Compound, Space group, System, Method, Remark, Result
a-Si3N4 with 4.3 NH2 sites and 4.3 NH sites per nm² of surface, -, "N atom (bonded to 2 C and Sn; one of 3 alike) of intact adsorbed Sn(NMe2)4, coverage 0.86 per nm²", HSE06 ΔSCF on r2SCAN+rVV10 geometries, "not checked against measurements; one small patch, and a learned potential made the glass; the surface is metastable, as it has a lower form; partly dissociated, with a bond stretched by over 18%; a bond of the surface opens", N 1s BE shift vs. N bonded to 2 C and Sn in Sn(NMe2)4(g) -0.92 eV
monoclinic (P21/c) HfO2 with Sr on 3.12% of the cation sites and compensating vacancies on 1.56% of the O sites, -, "clamped to the polar phase's (001) plane at -3% biaxial strain, in its own lowest orientation, one quasi-random Hf31SrO63 cell", DFT (LDA), not checked against measurements, "average clamped static dielectric constant 16.7; static εzz at fixed strain, z along the film normal, the long axis along z and the twofold axis normal to z 14.6; mean high-frequency relative permittivity 5.00; lowest principal static dielectric constant at constant strain 14.2; intermediate principal static dielectric constant at constant strain 17.4; largest principal static dielectric constant at fixed strain 18.4"
"CH2CHCHCH(ads) on Si-terminated TiSi2(111), C54 phase", -, -, rev-vdW-DF2, the surface itself rearranges, adsorbate net charge from Bader charge analysis -1.77 e; change in work function due to adsorption of one adsorbate per 1.36 nm² -0.30 eV; highest harmonic vibrational frequency of the adsorbate 3071 cm-1
low quartz (SiO2), -, "oxygen vacancy paired with phosphorus replacing silicon, net spin 1 μB at charge 0 and 0 μB at charge -1, in a metastable form at charge -1", DFT-HSE06, -, ε(0/-1) − Ev 6.13 eV; Ec − ε(0/-1) 1.69 eV
reaction ScFCl2⁺(g) → ScFCl(g) + Cl⁺(g), -, -, ωB97M-V//ωB97X-D3(BJ), not checked against measurements, energy change on dissociation at 0 K 7.26 eV
Mo3Si, Pm-3n, "free-standing 0.43 nm thick (110) film, 5 atomic layers, both faces Si-terminated, 300 K, current along [001], by projection on atomic spheres", DFT-r2SCAN, -, "ballistic conductance projected onto layer 1 from the top (Si), normalised to the total 3.5 %; ballistic conductance projected onto layer 2 from the top (Mo), normalised to the total 29.1 %; ballistic conductance projected onto layer 3 from the top (Mo), normalised to the total 34.8 %"
gaseous HfCl2Br, -, name: bromodichlorohafnium, ωB97M-V without VV10//ωB97X-D3(BJ), not checked against measurements, "α_iso (static, electronic) 13.7 Å3"
Cu(111): cyclo[CCHCH2CHCHCHCHCH]* → cyclo[CCCH2CHCHCHCHCH]* + H*, -, -, rev-vdW-DF2, not checked against measurements, reaction energy with each species adsorbed separately 0.27 eV
3C-SiC, F-43m, "vacancy of C next to a vacancy of Si, 3C polytype, charge -1, spin 1/2, about Cs symmetry, nucleus: Si with 4 C at 1.88 to 1.89 Å, 4.62 Å from the atom with the most spin", DD-PBE0 on HSE06 geometries, -, site spin magnetisation (Voronoi-cell integration) 0.005 electrons
gaseous Zr(NH2)(NMe2), -, name: amido(dimethylamido)zirconium, ωB97M-V//ωB97X-D3(BJ), "a ground state's spin is unsure; spin-contaminated; not a one-electron transition, so may not be a spectrum's first strong band", Zr 5s contribution to the orbital from which the electron is removed in vertical ionisation 48 %; Zr 4d contribution to the orbital from which the electron is removed in vertical ionisation 44 %; proportion of the orbital vacated on vertical ionisation lying outside the occupied shells of the free atoms 6 %; rms radius of the hole orbital for vertical ionization 1.8 Å
bare (110) face of tungsten, -, "reaction [C5H14NSi]* + Ta(NtBu)(NMe2)3 → NMe2* + [C5H14NSi]Ta(NtBu)(NMe2)2* (Ta(NtBu)(NMe2)3 = (tert-butylimido)tris(dimethylamido)tantalum) at a full inhibitor layer of (dimethylamino)trimethylsilane (bound by SiMe3(NMe2) → SiC5H14N* + ½ H2; 2.0 per nm²), 1.48 nm² cell, gas at 10 Pa", transition-state theory on r2SCAN+rVV10, "not checked against measurements; from a constrained structure, not a true saddle; the final products' energy is unknown; with estimated vibrations", "base-10 logarithm of the per-site net rate in s⁻¹ at 150 °C, assuming no competing reactions -29.8; base-10 logarithm of the per-site net rate in s⁻¹ at 250 °C, assuming no competing reactions -25.4; base-10 logarithm of the per-site net rate in s⁻¹ at 350 °C, assuming no competing reactions -22.4"
amorphous ZrO2/amorphous Al2O3 heterostructure, -, Al atom (bonded to 5 O at 1.78 to 1.97 Å; 1.7 Å from the defect's centre; 3.0 Å into the amorphous Al2O3 from the interface) at an O vacancy (charge +2; 3.1 Å into the amorphous Al2O3 from the interface) in a stack, HSE06 ΔSCF, atoms' shifts narrowly missed their lab check; one small model of the interface; includes a wider rearrangement of the stack; atoms move off their sites; the defect has rebonded away from its first site; the frozen core made Al's shifts 12% off in test molecules, XPS binding-energy shift of Al 2p from the same atom's defect-free value 1.12 eV
C, Fd-3m, copper on a lattice site, DD-RSH-CAM, this method missed its lab check on levels, emission linewidth at 300 K for hole capture by the -1 charge state 0.34 eV
pair of neutral K and Ir atoms in vacuum, -, "lowest electronic state found, relative to the separate atoms", scalar-relativistic Hartree-Fock, not checked against measurements, E_int at R = 0.3 Å 8397.7 eV; E_int at R = 0.35 Å 5632.6 eV; E_int at R = 0.4 Å 3886.8 eV; E_int at R = 0.45 Å 2737.9 eV; E_int at R = 0.5 Å 1976.8 eV; E_int at R = 0.6 Å 1103.1 eV
single-layer MoS2 with 11.5 adsorbed H atoms per nm², -, 1.40 nm² cell, r2SCAN+rVV10, "a rebuilt layer, which a real surface needn't reach", "vacuum-level shift ΔE_vac from the unmodified surface, with the slab-interior potential as reference -0.40 eV"
Nb(110) bearing 3.3 terrace F per nm², -, "etch step *NbF3 + *F → NbF4(g) (the Nb is an adatom, and takes F from the terrace), 1.23 nm² cell", RPBE//r2SCAN+rVV10, not checked against measurements; a higher saddle may lie on the way; the initial surface has a lower form, activation energy Ea 0.28 eV
"Cu native-oxide surrogate, Cu2O(100) with 5.6 bridging OH per square nanometer", -, "reaction Hf(OiPr)4 → Hf(OiPr)3* + OiPr* (with further changes of bonds; Hf(OiPr)4 = tetraisopropoxohafnium), 1.43 nm² cell", rev-vdW-DF2//r2SCAN+rVV10, r2SCAN+rVV10 missed its lab check on barriers; a lower path may exist; crowded by its periodic images, energy of the transition state with respect to the separated reactants -0.54 eV
polar orthorhombic (Pca21) HfO2 with Y on 6.25% of the cation sites and compensating vacancies on 1.56% of the O sites, -, "(111) film at +1% biaxial strain, one quasi-random Hf30Y2O63 cell", DFT-PBEsol, not checked against measurements, theoretical band gap (counting any defect levels) 3.46 eV
the reaction MoO2(acac)2(g) + Zn(C2H5)2(g) → Mo(s) + Zn(g) + CHCCCH(g) + 2 C2H4(g) + 6 CO(g) + 7 H2(g), -, acac: acetylacetonate, ωB97M-V with measured sublimation enthalpies, this method missed its lab check, 298 K reaction enthalpy 12.53 eV
bare Ru(0001) against SiOCH (modelled by methylated amorphous SiO2 with 2.8 Si-CH3 and 1.4 OH per nm²), -, "initial uptake of (1-ethyl-1,4-cyclohexadiene)(ethylbenzene)ruthenium after the inhibitor aniline (100 Pa; a full layer wherever it stays), precursor at 10 Pa", transition-state theory on rev-vdW-DF2//r2SCAN+rVV10 (no better than guessing on published processes), "this method missed its lab check on sticking probabilities; first steps on ideal surfaces, not a film's selectivity; one patch of a glass that a learned potential made; the limits are for a further step that takes 1 s or no time; the slab may have a lower form; this approach missed its lab check on selectivity; uptake on Ru(0001) is rough; uptake on SiOCH is rough", "lower bound on log10 of the ratio of uptake rates, Ru(0001) to SiOCH, at 150 °C 0.4; lower bound on log10 of the ratio of uptake rates, Ru(0001) to SiOCH, at 250 °C 0.7; lower bound on log10 of the ratio of uptake rates, Ru(0001) to SiOCH, at 350 °C 1.0; upper limit of log10 of the uptake rate on Ru(0001) over that on SiOCH at 150 °C 2.9; upper limit of log10 of the uptake rate on Ru(0001) over that on SiOCH at 250 °C 5.4; upper limit of log10 of the uptake rate on Ru(0001) over that on SiOCH at 350 °C 6.3"
gas-phase ion-pair formation e⁻ + GeCl4(NMe3) → GeCl3(NMe3)⁺ + Cl⁻ + e⁻, -, -, B2GP-PLYP-D3(BJ)//ωB97X-D3(BJ), not checked against measurements, thermochemical onset at 0 K 5.52 eV
a-In-Ga-O (cation ratio In:Ga = 1:5), -, "Ga atom (neighbours O at 1.80, 1.93, 2.11 and 2.23 Å; H at 1.56 Å; nearest metal Ga at 2.89 Å; 1.56 Å from the defect) at interstitial H (charge -1; as H on metal; nearest metals Ga at 1.6 Å, Ga at 2.0 Å, Ga at 2.4 Å, In at 3.1 Å and Ga at 3.2 Å)", HSE06 ΔSCF on r2SCAN geometries, "not checked against measurements; a learned potential made the glass; usually not the lowest form at this charge; without the cell's charged background, about 0.2 eV higher per unit of positive charge", "EB(Ga 2p) − ⟨EB(Ga 2p, defect-free film)⟩ -0.30 eV"
an extra Al atom in amorphous Al2SiO5, -, "charge +3, Fermi level at mid-gap, mean over cells' lowest sites", DD-PBE0 on r2SCAN geometries, not checked against measurements; a learned potential made the glass, solution energy relative to an isolated Al atom -6.23 eV
CH3CH2CH2CH2 on the Mo/Si-terminated (110) surface of tetragonal MoSi2, -, -, rev-vdW-DF2, -, "shortest C-Si distance (adsorbate C, surface Si) 1.95 Å; shortest H-Mo distance (adsorbate H, surface Mo) 2.02 Å; longest C-C bond length in the adsorbate 1.53 Å"
an isolated pair of neutral Si and Sc atoms, -, lowest electronic state found, scalar-relativistic r2SCAN, -, energy gap between the two lowest electronic configurations found at 1.3 Å 0.73 eV; energy gap between the two lowest electronic configurations found at 1.4 Å 0.95 eV; energy gap between the two lowest electronic configurations found at 1.8 Å 0.84 eV; energy gap between the two lowest electronic configurations found at 2 Å 0.36 eV; energy gap between the two lowest electronic configurations found at 2.2 Å 0.14 eV
a-In-Ga-O (cation ratio In:Ga = 1:1), -, "O atom (bonded to 2 In and 1 Ga; 3.89 Å from the defect) at interstitial H (charge -1; as a hydroxyl; nearest metals In at 2.4 Å, Ga at 2.5 Å, In at 2.5 Å, In at 2.7 Å and Ga at 3.0 Å)", LAK on r2SCAN geometries, "such values missed their lab check; a learned potential made the glass; metals trap two of the electrons, and in HSE06 such forms are almost never as stable as charge +1; includes a lasting rearrangement of the glass", C_Q(¹⁷O) 3.98 MHz
Al, Fm-3m, "free-standing (111) slab, 1.15 nm thick,, 5 atomic layers, with 7.3 O atoms/nm² adsorbed in an ordered layer on the top face", PBEsol on rescaled r2SCAN geometries, this method missed its lab check on elements' work functions, (Φ_top + Φ_bottom)/2 4.23 eV
N2O adsorbed on bare β-Ga2O3(010), -, "coverage 0.73 per nm², intact", ωB97M-V//r2SCAN+rVV10, "the surface is metastable, as it has a lower form", Ead (negative values indicate attraction to the surface) -0.62 eV
amorphous phase of In-Ga-Zn-O with 1:3:2 cation stoichiometry, -, "Zn atom (neighbours O at 1.97, 1.97, 2.01 and 2.04 Å; nearest metal Zn at 3.02 Å; 2.65 Å from the defect) at an O vacancy (charge +2; the missing O was bonded to 1 In, 1 Ga and 1 Zn; nearest metals In at 2.2 Å, Ga at 2.5 Å, Zn at 2.7 Å, Zn at 3.0 Å and Ga at 3.8 Å)", HSE06 on r2SCAN geometries, "such values missed their lab check; a learned potential made the glass; includes a lasting rearrangement of the glass; the sign means little, as η is near 1", nuclear quadrupole coupling constant C_Q of ⁶⁷Zn -8.9 MHz; asymmetry ηQ of the quadrupole coupling tensor 0.90
adsorbate-free Co (0001) facet, -, "C atom (in C4H10Ga; bonded to 3 H and C; one of 2 alike) of reacted GaEt3 (split into C4H10Ga (on Co) and C2H5 (on Co)), coverage 1.19 per nm²", PBEsol ΔSCF on r2SCAN+rVV10 geometries, not checked against measurements; other products may be lower, "C 1s binding energy shift relative to C bonded to 3 H and C in gas-phase triethylgallium, after adding the work function of the adsorbate-free surface -0.89 eV"
4H-SiC (P63mc) with P on 2.08% of the C sites (1.0×10²¹ cm⁻³), -, "periodic array of neutral dopants, site beside 4 Si (hexagonal), at the undoped r2SCAN lattice, site symmetry 3m, no spin-orbit coupling", LAK on r2SCAN geometries, "the same calculation in HSE06 missed its lab check; another form is close in energy, and other methods may prefer it", "theoretical Δ(EC − EV) of the pristine host with the same density n of jellium-compensated electrons -0.025 eV; electron effective mass from the plasma frequency (undoped host in jellium, same n) 0.441 m0; unscreened plasma energy Ep of the undoped host with an equal conduction-electron density on a uniform positive background 1.77 eV"
gaseous RuCl3, -, name: ruthenium trichloride, ωB97X-D3(BJ), -, "ω_1 (harmonic, 6 modes in ascending order) 83 cm-1; ω_2 (harmonic, 6 modes in ascending order) 89 cm-1; ω_3 (harmonic, 6 modes in ascending order) 110 cm-1; ω_4 (harmonic, 6 modes in ascending order) 388 cm-1; ω_5 (harmonic, 6 modes in ascending order) 435 cm-1; ω_6 (harmonic, 6 modes in ascending order) 444 cm-1"